NaNdO2 in I41/amd by the study of doping limits (r²SCAN, against HSE06's band edges) => n-type doping limit below the conduction band minimum 0.53 eV, p-type doping limit relative to the valence band maximum 0.82 eV
barium trimolybdate in P2_1/c, substitutional Ta impurity at the Mo site (Ta_Mo) by the study of a defect in HSE06 (with r²SCAN's lattice and size correction) => HSE06 donor charge transition level below the conduction band minimum 2.18 eV, EA − E_VBM of the defect (HSE06) 1.71 eV, min(ET − EV, EC − ET) for the deepest defect level in HSE06 1.71 eV
SrPb3S4 in Cmmm, (100) surface by r²SCAN+rVV10 => surface energy per unit area 0.43 J/m^2
CdZn4TeSe4 in Imm2 by DFT-r2SCAN => theoretical smallest direct band-gap energy Eg,dir 1.03 eV
Sb4TeS2 in R-3m by optB88-vdW => E_form -0.12 eV/atom
LiNd2Si2 in P4/mbm, (201) surface by the study of adsorption in HSE06+D4 (starting from r²SCAN's structures) => ΔE_H* (HSE06+D4) -0.79 eV, energy of adsorption of CO from the D4-corrected HSE06 hybrid functional -1.63 eV, difference in adsorption energies (H minus CO) at the HSE06-D4 level 0.84 eV
ordered Cd0.8Zn0.2O(11-20) surface in R3m by DFT-r2SCAN => surface energy per unit area 0.80 J/m^2
tetragonal calcium titanium trioxide perovskite by DFT-HSE06 => theoretical E_gap 3.87 eV; vs observed: CaTiO3 (Pnma): band gap = 3.4 eV
BaTiO3 in Amm2, interstitial N by the study of a defect (r²SCAN, against HSE06's band edges) => ΔHf of the defect at EF = E_VBM + Eg/2 in its most favorable growth limit 5.79 eV, midgap interstitial formation energy E_form relative to the elemental phase 4.76 eV
ordered Ba1.5Ca0.5Zn in P4mm by DFT-PBEsol => mass density 4.35 g/cc, formation energy with respect to competing phases 31 meV atom⁻¹, density of states at the Fermi energy 1.10 per eV per atom
BeGeN2 in Pna2_1, neutral vacant Be site (Va_Be) by DFT-r2SCAN => vacancy-induced Δμ_tot 2 μB
Sc3MgAl intermetallic in Cmcm by r²SCAN+rVV10 => volume 21.7 Å^3/atom
FeNi31 in I4/mmm by DFT-r2SCAN => E_form -0.01 eV/atom
cobalt boride (Co23B6) in Fm-3m, (110) surface plane by DFT-r2SCAN => surface energy per unit area 2.64 J/m^2
dirubidium molybdate(20-1) surface in C2/m by r²SCAN+rVV10 => surface energy per unit area 0.30 J/m^2
tin rhenium telluride (Sn15ReTe16) in R3m by r²SCAN+rVV10 => bulk modulus B0 39 GPa
HfTa4Mo5 intermetallic in P4/mmm, (110) surface plane by DFT-r2SCAN => surface energy per unit area 2.70 J/m^2
Bi24OsTe23Se24(100) surface in Cm by r²SCAN+rVV10 => surface energy per unit area 0.31 J/m^2
CaCd4O5 in P-6m2 by DFT-r2SCAN (remark: no self-trapped carrier was found) => EST(h⁺) 0.00 eV
Zn6GeSi2Se12 in I-42m, (100) surface by DFT-r2SCAN => surface energy per unit area 0.38 J/m^2
Nb6IrGa intermetallic in Pm-3, (221) surface plane by DFT-r2SCAN => surface energy per unit area 2.58 J/m^2
erbium titanium silicide (ErTiSi) in P4/nmm by DFT-r2SCAN => bulk modulus B0 99 GPa
MgZn4Te5 in P3m1 by r²SCAN+rVV10 => mass density 5.27 g/cc, formation energy with respect to competing phases 17 meV atom⁻¹, cohesive energy per atom 2.72 eV/atom
La3Si2O in P-1 by r²SCAN+rVV10 => modulus of elasticity in shear 26 GPa, elastic modulus (E) 66 GPa